| Crystal | Space group | Case | Functional | Remark | Magnetic moment [μB per atom] |
|---|---|---|---|---|---|
| Tl2MnSnTe4 | I-42m | (100) surface, 4.2 Å film | HSE06 | not the ground state | 0.62 |
| ScHfRhCo (110) surface | F-43m | 6.7 Å film | PBEsol | - | 0.00 |
| CrAlF6 (11-20) surface | R-3 | 5.0 Å film | LDA | - | 0.38 |
| VCo5 | C2/m | - | r2SCAN | doubtful | 1.11 |
| chromium gallium carbide (11-20) surface | R-3m | 4.3 Å film | HSE12 | - | 1.45 |
| U2Pd2In | P4/mbm | - | OFR2 | - | 0.90 |
| SrAgVTe3 (100) surface | P2_1/m | 7.6 Å film | HISS | - | 0.33 |
| DyCd2 | P6/mmm | - | BEEF-vdW | - | 1.54 |
| MnTe2S6 | C2/m | sheet, 1 layer | rVV10 | - | 0.33 |
| Ir8Rh2Co (001) surface | C2/m | 5.8 Å film | BLYP | - | 0.17 |
| Fe2Pt2PdNi | Cm | - | PBEsol | - | 1.28 |
| Ta2CrS6 | C2/m | sheet, 1 layer | PBEsol | - | 0.28 |
| CmCl3 | P6_3/m | - | BEEF-vdW | - | 1.75 |
| HgIrCl6 | C2 | sheet, 2 layers | r²SCAN+D3(BJ) | - | 0.12 |
| UPS | P4/nmm | (100) surface, 9.3 Å film | HISS | - | 0.83 |
| Ru2CoCuAl4 (110) surface | P4mm | 4.2 Å film | PBEsol | doubtful | 0.11 |